DFT results

At the RPBE on rescaled r2SCAN geometries level, a free-standing 0.95 nm diameter [100] nanowire of PtAl [P213] (24 atoms per repeat, as Al12Pt12) shows a N(E<sub>F</sub>) of 0.511 states/(eV atom).